Calculated properties

Calculations on gaseous WFCl5 (name: pentachlorofluorotungsten) with ωB97X-D3(BJ) yield a maximum Cl-W-F angle of 180 degrees. With ωB97X-D3(BJ), we obtain for gaseous WFCl5⁻ (doublet, anion of: pentachlorofluorotungsten) a maximum Cl-W-F angle of 180 degrees.